Calculated properties

We ran DFT (r2SCAN) on the point defect Ge_Mg[0] in CoRuMgGe in #216 (supercell of 32 atoms) and found that its average outward relaxation of the first-neighbor shell around the defect is -0.090 Å and its maximum displacement of a host atom from its unrelaxed position is 0.103 Å.
We ran DFT (r2SCAN) on a neutral Te vacancy (site 1 of 3) in Cd2SeTe in Pmm2 (24-atom cell) and found that its average outward relaxation of the first-neighbor shell around the defect is -0.336 Å and its maximum displacement of a host atom from its unrelaxed position is 1.169 Å.
When the point defect Pt_Ga[0] (next to 1 Ga and 3 Pt) in Ga3PtY3 in #2 (supercell of 28 atoms) is calculated with DFT (r2SCAN), the average outward relaxation of the first-neighbor shell around the defect is 0.080 Å and the maximum displacement of a host atom from its unrelaxed position is 0.126 Å.
We ran DFT (r2SCAN) on a neutral Y-on-Ir antisite in MgYIr4 in F-43m (24-atom cell) and found that its average outward relaxation of the first-neighbor shell around the defect is 0.090 Å and its maximum displacement of a host atom from its unrelaxed position is 0.169 Å.
We ran DFT (r2SCAN) on the point defect La_Ag[0] in ZnAg2La5 in #140 (supercell of 32 atoms) and found that its average outward relaxation of the first-neighbor shell around the defect is 0.085 Å and its maximum displacement of a host atom from its unrelaxed position is 0.286 Å.
When a neutral Lu vacancy in LuF3 in Pm-3m (32-atom cell) is calculated with hybrid DFT (HSE06), the average outward relaxation of the first-neighbor shell around the defect is 0.064 Å and the maximum displacement of a host atom from its unrelaxed position is 1.301 Å.
When a neutral Pt vacancy (next to 2 Co, 6 Ni and 4 Pt) in CoPt6Ni5 in P4/mmm (48-atom cell) is calculated with DFT-PBEsol, the average outward relaxation of the first-neighbor shell around the defect is -0.058 Å and the maximum displacement of a host atom from its unrelaxed position is 0.066 Å.
We ran DFT (r2SCAN) on the point defect V_Hf[0] (site 2 of 3) in TiHf5N6 in #10 (supercell of 24 atoms) and found that its average outward relaxation of the first-neighbor shell around the defect is 0.102 Å and its maximum displacement of a host atom from its unrelaxed position is 0.112 Å.
When the point defect v_N[0] (site 3 of 4) in W3V3N4 in #99 (supercell of 40 atoms) is calculated with DFT (r2SCAN), the average outward relaxation of the first-neighbor shell around the defect is -0.116 Å and the maximum displacement of a host atom from its unrelaxed position is 0.315 Å.
We ran DFT (r2SCAN) on the point defect V_Mg[0] (site 3 of 5) in InAgMg14 in #123 (supercell of 32 atoms) and found that its average outward relaxation of the first-neighbor shell around the defect is -0.034 Å and its maximum displacement of a host atom from its unrelaxed position is 0.137 Å.
When the point defect V_P[0] (site 1 of 4) in In6NP4As in #156 (supercell of 36 atoms) is calculated with DFT (r2SCAN), the average outward relaxation of the first-neighbor shell around the defect is -0.168 Å and the maximum displacement of a host atom from its unrelaxed position is 0.276 Å.
We ran DFT (r2SCAN) on the point defect Ta_Mo[0] (next to 4 Mo and 4 Nb) in ordered Ta0.5Nb0.5Mo in #47 (supercell of 32 atoms) and found that its average outward relaxation of the first-neighbor shell around the defect is 0.033 Å and its maximum displacement of a host atom from its unrelaxed position is 0.048 Å.
We ran DFT (r2SCAN) on the point defect V_N[0] in Nb3SiN in #63 (supercell of 30 atoms) and found that its average outward relaxation of the first-neighbor shell around the defect is 0.009 Å and its maximum displacement of a host atom from its unrelaxed position is 0.166 Å.
We ran DFT (r2SCAN) on the point defect Ti_Zr[0] in TiZrCSe in #186 (supercell of 32 atoms) and found that its average outward relaxation of the first-neighbor shell around the defect is -0.063 Å and its maximum displacement of a host atom from its unrelaxed position is 0.063 Å.
When the point defect As_P[0] (site 2 of 2) in Ga4NP2As in #6 (supercell of 32 atoms) is calculated with DFT (r2SCAN), the average outward relaxation of the first-neighbor shell around the defect is 0.058 Å and the maximum displacement of a host atom from its unrelaxed position is 0.062 Å.
We ran DFT (r2SCAN) on the point defect V_Ag[0] (site 3 of 5) in Sn3Ag5Au3Pd in #156 (supercell of 48 atoms) and found that its average outward relaxation of the first-neighbor shell around the defect is -0.039 Å and its maximum displacement of a host atom from its unrelaxed position is 0.103 Å.
We ran DFT (r2SCAN) on the point defect V_Cl[0] in TiTl2FCl4 in #123 (supercell of 32 atoms) and found that its average outward relaxation of the first-neighbor shell around the defect is 0.249 Å and its maximum displacement of a host atom from its unrelaxed position is 0.249 Å.
We ran r²SCAN+D3(BJ) on the point defect V_O[0] (next to 1 H) in Li3HTeO4 in #11 (supercell of 36 atoms) and found that its average outward relaxation of the first-neighbor shell around the defect is -1.031 Å and its maximum displacement of a host atom from its unrelaxed position is 1.031 Å.
When the point defect Mg_Pd[0] (site 1 of 5) in Pd14VMg in #123 (supercell of 32 atoms) is calculated with DFT-PBEsol, the average outward relaxation of the first-neighbor shell around the defect is 0.000 Å and the maximum displacement of a host atom from its unrelaxed position is 0.011 Å.
When the point defect V_Al[0] in Al2Ti6O in #225 (supercell of 36 atoms) is calculated with DFT (r2SCAN), the average outward relaxation of the first-neighbor shell around the defect is 0.039 Å and the maximum displacement of a host atom from its unrelaxed position is 0.055 Å.
When a neutral Al vacancy (site 4 of 5) in Ga2Al5Sb7 in R3m (42-atom cell) is calculated with DFT (r2SCAN), the average outward relaxation of the first-neighbor shell around the defect is -0.260 Å and the maximum displacement of a host atom from its unrelaxed position is 0.285 Å.
We ran DFT (r2SCAN) on the point defect Sb_Ga[0] in GaIn2Sb3 in #4 (supercell of 24 atoms) and found that its average outward relaxation of the first-neighbor shell around the defect is 0.230 Å and its maximum displacement of a host atom from its unrelaxed position is 0.310 Å.
We ran DFT (r2SCAN) on the point defect Co_Mo[0] (next to 2 Co, 8 Mo and 2 Pt) in PtCoMo6 in #123 (supercell of 32 atoms) and found that its average outward relaxation of the first-neighbor shell around the defect is -0.079 Å and its maximum displacement of a host atom from its unrelaxed position is 0.155 Å.
We ran DFT (r2SCAN) on the point defect V_N[0] (next to 3 Al and 1 Ga) in Al2GaN2As in #1 (supercell of 24 atoms) and found that its average outward relaxation of the first-neighbor shell around the defect is 0.158 Å and its maximum displacement of a host atom from its unrelaxed position is 0.435 Å.